Calculated properties

TiMoC (space group P3m1), (11-20) surface, 7.5 Å film by DFT-PBE → mean nearest-neighbor separation 2.056 angstrom, distance between the top and bottom atomic planes of the slab 5.978 angstrom, minimum distance between any two atoms 1.990 angstrom
GeBrI (space group P3m1), nanosheet, 1 layer by rev-vdW-DF2 → mean nearest-neighbor separation 2.899 angstrom, z_max − z_min of the atomic positions 3.384 angstrom, cell parameter a 4.129 angstrom
GeSiO4 (space group Pmn21), (100) surface, 4.2 Å film by DFT-PBEsol → mean nearest-neighbor separation 1.702 angstrom, distance between the top and bottom atomic planes of the slab 4.860 angstrom, minimum distance between any two atoms 1.536 angstrom
MgCo3O4 (space group C2/m), (100) surface, 9.5 Å film by DFT-PBEsol (remark: not the ground state) → mean nearest-neighbor separation 1.957 angstrom, distance between the top and bottom atomic planes of the slab 8.509 angstrom, minimum distance between any two atoms 1.810 angstrom
SnP (space group I4mm), (100) surface, 11.6 Å film by DFT-PBE → mean nearest-neighbor separation 2.609 angstrom, distance between the top and bottom atomic planes of the slab 9.528 angstrom, minimum distance between any two atoms 2.580 angstrom
SnGeSeTe (space group R3m), (11-20) surface, 8.5 Å film by DFT-PBE → mean nearest-neighbor separation 2.712 angstrom, distance between the top and bottom atomic planes of the slab 6.524 angstrom, minimum distance between any two atoms 2.630 angstrom
ZnSnN2 (space group P3m1), (11-20) surface, 3.4 Å film by DFT-PBEsol → mean nearest-neighbor separation 1.926 angstrom, distance between the top and bottom atomic planes of the slab 1.976 angstrom, minimum distance between any two atoms 1.907 angstrom
bcc Fe (space group Im-3m), (001) surface, 9.8 Å film by DFT-PBEsol → mean nearest-neighbor separation 2.402 angstrom, distance between the top and bottom atomic planes of the slab 8.347 angstrom, minimum distance between any two atoms 2.398 angstrom